Simulation summary

* strained Si(001)-2x1:H (−1.5% in-plane, negative for compression), reaction Ge (second layer) + Si (top layer) → Ge (top layer) + Si (second layer) (direct exchange between the top two layers; the two bonded atoms swap places directly, with no adatom or vacancy to help), A = 2.29 nm² per surface cell: transition-state theory on rev-vdW-DF2//r2SCAN+rVV10 (remark: not checked against measurements; a spin crossing wasn't calculated; a structure isn't fully relaxed; its electronic state is in doubt) log10[k(400 °C)/s⁻¹] -9.8, log10[k(600 °C)/s⁻¹] -4.3, log10[k(800 °C)/s⁻¹] -0.8, log10[k(1000 °C)/s⁻¹] 1.5
* Si(100)-(2×1), with one H on each dimer atom, reaction Si-H* + Sn(NMe2)4 → Si-Sn(NMe2)3* + HNMe2 (ligand exchange on a hydrogen-ended surface), 1.18 nm² cell: transition-state theory on r2SCAN+rVV10 (remark: not checked against measurements) base-10 logarithm of the rate constant (s⁻¹) at 100 °C, with the adsorbed state as the initial state 6.3, base-10 logarithm of the rate constant (s⁻¹) at 200 °C, with the adsorbed state as the initial state 7.7, base-10 logarithm of the rate constant (s⁻¹) at 300 °C, with the adsorbed state as the initial state 8.6, base-10 logarithm of the rate constant (s⁻¹) at 400 °C, with the adsorbed state as the initial state 9.3
* α-cristobalite SiO2(101) with 4.9 single silanols per nm², reaction O-H* + Ir(MeCp)(chd) → O-Ir(chd)* + MeCpH (first ligand exchange; chd = 1,3-cyclohexadiene), 1.63 nm² cell: transition-state theory on HSE06-D3(BJ)//r2SCAN+rVV10 (remark: r2SCAN+rVV10 missed its lab check on barriers; the products lie above the transition state) base-10 logarithm of the rate constant (s⁻¹) at 100 °C, with the adsorbed state as the initial state -10.3, base-10 logarithm of the rate constant (s⁻¹) at 200 °C, with the adsorbed state as the initial state -5.6, base-10 logarithm of the rate constant (s⁻¹) at 300 °C, with the adsorbed state as the initial state -2.5, base-10 logarithm of the rate constant (s⁻¹) at 400 °C, with the adsorbed state as the initial state -0.3